Calculated properties

formula & symmetry & method & calculated electronic band gap [eV] \\
\hline
MgAl6O10 & Cm & DFT-HSE06 & 5.53 \\
C$_7$H$_8$O$_4$ & P2$_1$/c & r²SCAN+rVV10 & 4.75 \\
PbWO$_3$(SeO$_3$) & P-1 & DFT-HSE06 & 3.85 \\
LiNi$_2$P$_3$O$_{10}$ & P2$_1$/m & DFT-HSE06 & 5.65 \\